## a-InGaZnO4 (low density, 5.53 g/cc), O atom (bonded to 1 In, 2 Ga and 1 Zn; to 1 In and 2 Ga without the defect; 3.40 Å from the defect) at an O vacancy holding one H (charge +1; as H on metal; the missing O was bonded to 1 Ga and 2 Zn; nearest metals Zn at 2.1 Å, Ga at 2.2 Å, Zn at 2.5 Å, Zn at 3.3 Å and Ga at 3.8 Å)
DFT-r2SCAN results
remark: such values missed their lab check; a learned potential made the glass; includes a lasting rearrangement of the glass
C_Q(¹⁷O): -2.52 MHz
η (EFG): 0.75